Simulation summary

monoclinic Sr2Co2O5 (Cc, No. 9) by DFT (r2SCAN) → density ρ 5.17 g cm⁻³, E_compound − E_competing phases 33 meV per atom, energy of cohesion 5.13 eV/atom
Sr4GaSb (Pmn21), (012) surface by r2SCAN+rVV10 → surface energy σ 0.64 J m-2
monoclinic Ca2TaVO6 (P2_1/m, No. 11) by r2SCAN+U → average volume per atom 11.7 A^3/atom
rhombohedral Ag16PdTa15O48(01-12) surface (R-3, No. 148) by DFT (r2SCAN) (remark: perhaps lowered by a distortion) → surface energy σ 1.08 J m-2
tetragonal NaPt4Si4 (I422, No. 97) by DFT (r2SCAN) → K0 142 GPa
cubic PdPt6Sb(311) surface (Fm-3m, No. 225) by DFT (r2SCAN) → surface energy σ 1.55 J m-2
L12 MnNi3 (Pm-3m, No. 221) by DFT (r2SCAN) → max. atomic moment 3.54 μB, saturation magnetization 1.45 T, absolute value of the spin polarization at EF 30 %, energy advantage of parallel spin alignment over the best alternative arrangement 97 meV per magnetic atom; vs lab value: ordered moment 3.2 μB (for Mn, ordered alloy), saturation magnetisation 1 T (L1_2)
triclinic Ba7VW8O32(010) surface (P1, No. 1) by DFT (r2SCAN) → surface energy σ 0.40 J m-2
Y3Ni7B2 (P63/mmc) by DFT (r2SCAN) → average volume per atom 13.1 A^3/atom
monoclinic CuAl31Bi16P16 (C2, No. 5) by r2SCAN+rVV10 → K0 66 GPa
orthorhombic BaEr2Se4 (Pnma, No. 62) by r2SCAN+rVV10 → density ρ 6.68 g cm⁻³, E_compound − E_competing phases -71 meV per atom; vs lab value: density 6.48 g/cm³ (CaFe2O4 type, pycnometric)
Ca2Pt2Sn3 (Cmcm) by r2SCAN+rVV10 → elongation of the equilibrium crystal shape 1.05, particle flatness (Wulff model) 1.003, surface area fraction of the dominant form on the equilibrium crystal shape 20 %, weighted surface energy of the Wulff shape 0.90 J m-2, energy of formation for a particle 5 nanometres in size -0.566 eV/atom, equilibrium crystal shape (ECS) sphericity Ψ 0.95